DFT results

| Formula | Case | Functional | Core-level Ru 3d5/2 binding energy (from the Fermi level, calibrated to one measured line) [eV] | Core-level Ru 3d5/2 binding-energy shift (relative to the substrate's own line) [eV] | Initial-state part of the Ru 3d5/2 shift (relative to the substrate's own line) [eV] | Final-state (screening) part of the Ru 3d5/2 shift (relative to the substrate's own line) [eV] |
|---|---|---|---|---|---|---|
| Ru(0001) fully covered with fcc-site H | surface Ru atom (bonded to 3 H and 9 Ru, and to S of the adsorbate; 0.1 Å above the adsorbate-free surface's top heavy atom; one of 3 alike) beside adsorbed atomic S, coverage 0.99 × 10¹⁴ cm⁻² | r2SCAN ΔSCF on r2SCAN+rVV10 geometries | 279.93 | -0.06 | -0.07 | 0.01 |